| Formula | Symmetry | System | Method | Remark | Result |
|---|---|---|---|---|---|
| monoclinic ordered Hf0.5Ti0.5Se2 | P2/m | -2% biaxial strain in the (100) plane | rVV10 | - | density of states within about 0.2 eV of the Fermi level 0.237 states/eV per atom; energy relative to the unstrained cell 7.470 meV/atom; mean in-plane stress, positive in tension -2.573 GPa |
| hexagonal LuCuGe | P6_3/mmc | on the lattice of LuCuSi | hybrid DFT (HSE06) | without LO-TO splitting | highest zone-center phonon frequency 267 cm-1 |
| orthorhombic CsRbLi2I4 | Imm2 | +2% biaxial strain in the (100) plane, other dimensions held | DFT (PBEsol) | - | computed band gap 3.63 eV |
| rhombohedral Ag3NbSeTe3 | R3m | - | PET-OMAD-S (machine-learned potential) | - | bulk modulus 23 GPa |